Computed values

Crystal & Space group & System & Functional & Remark & Result \\
\hline
hafnium nitride & Fm-3m & Mg on the Hf site, element-rich limits at μi = μi(pure element) or where a vacancy formation energy reaches zero, other compounds neglected & optB86b-vdW on r2SCAN geometries & not checked against measurements & solution energy of Mg under Hf-rich conditions, relative to bulk Mg 0.52 eV; solution energy of Mg under N-rich conditions, relative to bulk Mg -1.14 eV \\
bare Ag(111) substrate & - & ordered monolayer of the carboxylic acid C12H24O3 (R-COOH → RCOO* + ½ H2, R = 11-hydroxyundecyl), Γ = 4.63 molecules nm⁻², 1/cell & rev-vdW-DF2 & this kind of calculation missed its lab check; such tilts were far too large & chain tilt with respect to the substrate normal 38 degrees \\